DFT results

When an isolated neutral Na–Al atom pair (lowest-energy state found, zero impact parameter, as a function of c.m. collision energy) is calculated with scalar-relativistic MP2 (remark: not checked against measurements), the distance of closest approach (at 1000 eV) is 0.3447 Å and the distance of closest approach (at 3000 eV) is 0.2109 Å.